* (0001) Ca1 Cu3 Mg3 surface in P6₃/m, No. 176, 4.2 Å film: hybrid DFT (HSE06) calculated band gap 0.00 eV
* Ag1 Ca2 Ga3 Pt4 in P-4m2, No. 115, neutral platinum monovacancy (site 1 of 3), 30-atom cell: DFT (r2SCAN) density of states within about 0.4 eV of the Fermi level 0.372 states/eV per atom
* (110) half-Heusler TaIrGe surface, 6.3 Å film: hybrid DFT (HSE06) work function 4.48 eV
* Ag2 Al6 Co6 Cu1 Ir1 in I4mm, No. 107: DFT (PBEsol) density of states within about 0.4 eV of the Fermi level 0.775 states/eV per atom, spin polarisation near the Fermi level -41.51 %, largest spin moment on one atom 1.614 μB
* TiO₂-II in Pbcn, No. 60, iridium replacing titanium, 1 in 8: HLE17 net spin moment of the cell 1 μB, largest spin moment on one atom 0.604 μB
* Mg1 Ni2 Ta1 in P4/mmm, No. 123, niobium replacing tantalum, 1 in 8: HSE12 density of states within about 0.4 eV of the Fermi level 0.301 states/eV per atom
* TaGe in P213: DFT (r2SCAN) volume 16.7 Å³/atom
* (10-10) Hf₂AlC MAX phase surface in P6₃/mmc, No. 194, 14.0 Å film: r2SCAN+D3(BJ) work function 3.87 eV
* TiGa6 in P63/mmc, Mg substituting for Ti, 1 in 6: r2SCAN+D3(BJ)-ATM density of states within about 0.4 eV of the Fermi level 0.341 states/eV per atom
* (10-10) Ir1 La1 surface in P6₃/mmc, No. 194, 3.8 Å film: hybrid DFT (HSE06) (remark: doubtful: it includes the strain energy of another functional's geometry) surface energy 1.13 J/m2
* TiNbGe in P-62m: DFT (PBEsol) formation energy -0.63 eV/atom
* Ni1 Sb4 Sn1 Zr10 in C2, No. 5, neutral nickel antisite on the zirconium site (6-fold site), 32-atom cell: DFT (r2SCAN) density of states within about 0.4 eV of the Fermi level 0.854 states/eV per atom